Simulation summary

Crystal & System & Functional & Remark & Energy of the crystal that it was cut from relative to the bulk monoclinic (P21/c) phase [meV per cation] \\
\hline
slab model of the tetragonal ZrO₂ (110) surface (P42/nmc, free-standing, 3 cation layers) & indexed on a 3.6 × 3.6 × 5.2 Å cell, bare & r2SCAN+rVV10 & not checked against measurements & 60.9 \\
a free-standing (011) film of 8 cation layers cut from polar orthorhombic (Pca21) Hf0.5Zr0.5O2 & polar axis c, Hf and Zr in alternate planes, with 2 × (O replaced by 2 F) on each face per 37 Å² cell & one-shot HSE06 on r2SCAN+rVV10 orbitals and geometries & not checked against measurements & 66.1 \\